{"formula": "gaseous CrCp⁻", "case": "septet, anion of: (cyclopentadienyl)chromium", "xc": "ωB97X-D3(BJ)", "Hirshfeld charge on the Cr atom [e]": -0.37, "Hirshfeld charge on the cyclopentadienyl ligand [e]": -0.63, "Hirshfeld spin population on the Cr atom": 5.66, "Hirshfeld spin population on the cyclopentadienyl ligand": 0.34}
{"formula": "gaseous CrI2", "case": "name: chromium diiodide", "xc": "ωB97X-D3(BJ)", "Hirshfeld charge on the Cr atom [e]": 0.46, "Hirshfeld charge on each I atom [e]": -0.23, "Hirshfeld spin population on the Cr atom": 3.96, "Hirshfeld spin population on each I atom": 0.02}
{"formula": "gaseous CrF2⁻", "case": "sextet, anion of: chromium difluoride", "xc": "ωB97X-D3(BJ)", "Hirshfeld charge on the Cr atom [e]": 0.01, "Hirshfeld charge on each F atom [e]": -0.51, "Hirshfeld spin population on the Cr atom": 4.84, "Hirshfeld spin population on each F atom": 0.08}
{"formula": "gaseous CrF5⁻", "case": "triplet, anion of: chromium pentafluoride", "xc": "ωB97X-D3(BJ)", "Hirshfeld charge on the Cr atom [e]": 0.68, "least positive Hirshfeld charge on one F atom [e]": -0.41, "most positive Hirshfeld charge on one F atom [e]": -0.29, "Hirshfeld spin population on the Cr atom": 1.85, "lowest Hirshfeld spin population on one F atom": 0.01, "highest Hirshfeld spin population on one F atom": 0.07}
{"formula": "gaseous Cr(acac)2⁺", "case": "quartet, cation of: bis(acetylacetonato)chromium", "xc": "ωB97X-D3(BJ)", "Hirshfeld charge on the Cr atom [e]": 0.77, "Hirshfeld charge on each acetylacetonato ligand [e]": 0.12, "Hirshfeld spin population on the Cr atom": 2.81, "Hirshfeld spin population on each acetylacetonato ligand": 0.10}
{"formula": "gaseous CrO2I2⁻", "case": "doublet, anion of: diiododioxochromium", "xc": "ωB97X-D3(BJ)", "Hirshfeld charge on the Cr atom [e]": 0.46, "Hirshfeld charge on each O atom [e]": -0.39, "Hirshfeld charge on each I atom [e]": -0.34, "Hirshfeld spin population on the Cr atom": 1.04, "Hirshfeld spin population on each O atom": -0.05, "Hirshfeld spin population on each I atom": 0.03}
{"formula": "gaseous CrBr⁻", "case": "septet, anion of: chromium monobromide", "xc": "ωB97X-D3(BJ)", "remark": "a ground state's spin is unsure", "Hirshfeld charge on the Cr atom [e]": -0.44, "Hirshfeld charge on the Br atom [e]": -0.56, "Hirshfeld spin population on the Cr atom": 5.89, "Hirshfeld spin population on the Br atom": 0.11}
{"formula": "gaseous CrOCl3", "case": "name: trichlorooxochromium", "xc": "ωB97X-D3(BJ)", "Hirshfeld charge on the Cr atom [e]": 0.61, "Hirshfeld charge on the O atom [e]": -0.20, "least positive Hirshfeld charge on one Cl atom [e]": -0.15, "most positive Hirshfeld charge on one Cl atom [e]": -0.13, "Hirshfeld spin population on the Cr atom": 0.98, "Hirshfeld spin population on the O atom": -0.12}